Simulation summary

## tantalum-doped anatase TiO₂ (I41/amd), 3.12% Ti-site substitution, 9.1×10²⁰ cm⁻³, periodic array of neutral dopants, at the undoped r2SCAN lattice, no spin-orbit coupling
LAK on r²SCAN geometries results
remark: not checked against measurements
Fermi level above the conduction band edge: 0.309 eV

## gaseous SbCl4, name: antimony tetrachloride
binary-encounter-Bethe (BEB) theory on G0W0 levels//ωB97X-D3(BJ) results
remark: not checked against measurements
electron-impact ionization rate coefficient (Maxwellian electrons, kT = 2 eV): 3.5e-16 m³/s
electron-impact ionization rate coefficient (Maxwellian electrons, kT = 3 eV): 3.3e-15 m³/s
electron-impact ionization rate coefficient (Maxwellian electrons, kT = 5 eV): 2.4e-14 m³/s
electron-impact ionization rate coefficient (Maxwellian electrons, kT = 10 eV): 1.3e-13 m³/s

## amorphous In-Zn oxide (In:Zn = 1:3), O atom (bonded to 1 In and 3 Zn; 2.91 Å from the defect) at an O vacancy with one H 2.5 Å away (charge -1; as H on metal; the missing O was bonded to 1 In and 3 Zn; the metals nearest to the vacant site are Zn at 1.5 Å, Zn at 1.7 Å, In at 2.1 Å, Zn at 2.1 Å and Zn at 3.1 Å)
DFT-r2SCAN results
remark: not checked against measurements; a learned potential made the glass; it may ionize in a larger cell; metals trap two of the electrons, and in HSE06 such forms are almost never as stable as charge +1; without the cell's charged background, about 0.2 eV higher per unit of positive charge; with the core hole its sign may differ
initial-state O 1s binding-energy shift (relative to its element's mean in the defect-free film): -0.04 eV
initial-state O 1s binding-energy shift (relative to the same atom without the defect): 0.08 eV

## t-HfO₂:Nd (P42/nmc) with 6.25% Nd on the cation sublattice and 1.56% charge-compensating V_O on the O sublattice, clamped to the polar phase's (001) plane at -2% biaxial strain, in its own lowest orientation, one quasi-random Hf30Nd2O63 cell
DFT-PBEsol results
remark: the same calculation in r2SCAN+rVV10 missed its lab check; the tetragonal cell is distorted, and is tetragonal only on average
energy relative to the polar Pca21 film: 29.1 meV per formula unit

## amorphous mixed oxide of indium, gallium and zinc in the atomic proportions 5:1:6, O atom (bonded to 1 In, 1 Ga and 2 Zn; 3.40 Å from the defect) at an O vacancy holding two H (charge +2; as one H on metal and a hydroxyl; the missing O was bonded to 4 Zn; nearest metals Zn at 1.9 Å, Zn at 1.9 Å, Zn at 2.0 Å, Zn at 2.0 Å and Ga at 3.6 Å)
DFT-r2SCAN results
remark: not checked against measurements; a learned potential made the glass; without the cell's charged background, about 0.2 eV higher per unit of positive charge; with the core hole its sign may differ
initial-state O 1s binding-energy shift (relative to its element's mean in the defect-free film): 1.00 eV
initial-state O 1s binding-energy shift (relative to the same atom without the defect): 0.11 eV

## La₂Hf₂O₇ (amorphous), reaction La-O + NH3 → La-NH2 + H-O of one molecule with one La-O bond, at one 2.55 Å bond picked as typical, with the attacked La bonded to 8 O, and the leaving O to 1 Hf and 3 La at angles of 101°, 111° and 115° to the bond
r²SCAN+rVV10 results
remark: a learned potential made the glass; other bonds change too; the attacked bond doesn't fully break; includes a lasting rearrangement of the glass; a higher saddle may lie on the way
zero-point correction to the transition-state energy (relative to the free gas and the empty glass): 0.00 eV

## Ar impurity at the fcc-Cu Σ13(320)[001] STGB, one solute atom per 0.69 nm²
DFT-r2SCAN results
remark: not checked against measurements
free-surface segregation energy from a substitutional site in bulk Cu (negative if bound) (solute left where the cleavage finds it): -5.77 eV

## N-on-O substitutional defect near the amorphous Al₂O₃/amorphous InGaZn₄O₇ heterointerface, 0.3 Å into the amorphous Al2O3 from interface 1, at a site bonded to 1 Al + 1 Ga + 2 Zn, Fermi level at the VBM of amorphous InGaZn4O7, against N2 molecules and O2 molecules
DFT-HSE06 results
remark: one site in one model; includes a wider rearrangement of the stack; not converged with the cell's size; an unsure charge correction; not checked against measurements
formation energy (charge +5): -0.75 eV